LDA predicts that the (110) surface of cubic PtGaGe (F4̄3m) (t_film = 6.3 Å) has a theoretical band gap of 0.0 eV.

vdW-DF-cx gives the (010) surface of orthorhombic ScPt₂Si (Cmcm) (t_film = 4.9 Å) a theoretical band gap of 0.0 eV.